Simulation summary

crystal  system  functional  remark  ionization potential [eV]
tungsten(IV) selenide  nanosheet, parallel-stacked bilayer with Se in the hollow position  rev-vdW-DF2  -  5.21
WS2  sheet, two layers, turned 180°, S over S  revPBE  -  5.40
cadmium dichloride  nanosheet, 2L, θ = 0°, Cl aligned over a deeper Cl atom  SCAN  -  8.39
BiSbTe3  nanosheet, bilayer, parallel stacking, Te over Sb  r2SCAN+D4  doubtful  4.88
Bi2SeTe2  sheet, two layers, turned 180°, Te over Se  DFT (LDA)  doubtful  5.86
ScBiSe2Te  nanosheet, bilayer, parallel stacking, Te over Sc  DFT-r2SCAN  doubtful  6.53
BN  sheet, two layers, parallel, N over N  DFT (LDA)  -  5.97
MoS2  sheet, two layers, turned 180°, S over a hollow  DFT-HSE06  -  5.87
cobalt dichloride  nanosheet, bilayer, parallel stacking, Cl over Co  DFT-PBEsol  -  5.74
BiSbSe2Te  sheet, two layers, turned 180°, Se over Te  DFT (LDA)  -  5.47
cadmium diiodide  nanosheet  DFT (LDA)  -  6.35
tungsten(IV) telluride  nanosheet, two monolayers in the same orientation, tellurium above tellurium  SCAN  -  4.76
SbGaSe2S  nanosheet, bilayer, parallel stacking, Se over S  r2SCAN+rVV10  doubtful  5.36
gallium monosulfide  nanosheet, 180°-twisted bilayer, S-on-S stacking  LDA+SOC  -  6.24
lead dibromide  nanosheet, two monolayers in the same orientation, bromine above bromine  HSE06@PBE  -  7.52
InGaS2  nanosheet, bilayer, one layer rotated by 180°, S directly above In  HSE06@PBE  doubtful  6.82